With r2SCAN shifted to the HSE06 gap, we obtain for K3Sr2TaO6 (C2/m, No. 12) a refractive index n (λ → ∞) of 1.81, a clamped-ion dielectric permittivity ε(∞) of 3.28, a refractive index at 589 nm of 1.84, a Δn(λ → ∞) of 0.034, a 589 nm birefringence of 0.036 and an Abbe number of 36.
With r2SCAN meta-GGA, we obtain for ScPd15Zn4 (P4/mmm, No. 123) an electric field gradient (EFG) Vzz at scandium nuclei of -0.31 ×10²¹ V/m², an EFG asymmetry (Sc) of 0.00, a magnitude of the Sc quadrupole coupling constant of 1.63 MHz and a highest nuclear quadrupole resonance frequency of scandium of 0.348 MHz.